DFT results

Compound & Symmetry & System & Method & Remark & Quadrupole coupling eQVzz/h of ¹⁷O [MHz] & Net spin on the atom (in its Voronoi cell) [electrons] \\
\hline
low quartz (silicon(IV) oxide) & - & defect pair of phosphorus at the silicon position and zirconium at the silicon position, charge 0, spin 1/2, about C1 symmetry, nucleus: O with 1 Si at 1.63 Å, 1 P at 1.73 Å and 1 Zr at 2.76 Å, 1.73 Å from the atom with the most spin & r2SCAN on HSE06 geometries & this charge is never the stable one & -5.64 & 0.172 \\
magnesium monoxide (MgO) & - & rhenium at the magnesium position, charge +3, spin 1, about D4h symmetry, nucleus: O with 6 Mg at 2.04 to 2.14 Å, 4.68 Å from the atom with the most spin, mean of 8 alike & r2SCAN on HSE06 geometries & - & -0.27 & 0.001 \\
o-hafnium dioxide & Pca21, orthorhombic & defect pair of lanthanum at the hafnium position and silicon at the hafnium position, charge 0, spin 1/2, about C1 symmetry, nucleus: O with 1 O at 2.09 Å and 3 Hf at 2.14 to 2.23 Å, with the most spin & r2SCAN on HSE06 geometries & a lower, rearranged state exists; the electron may be partly the host's own & -9.38 & 0.588 \\
monoclinic zirconium oxide & P21/c, monoclinic & defect pair of aluminum at the zirconium position and lanthanum at the zirconium position, charge -1, spin 1/2, about C1 symmetry, nucleus: O with 1 Al at 1.88 Å, 1 O at 2.12 Å, 1 Zr at 2.15 Å and 1 La at 2.50 Å, with the most spin & r2SCAN on HSE06 geometries & this charge is never the stable one & -7.25 & 0.482 \\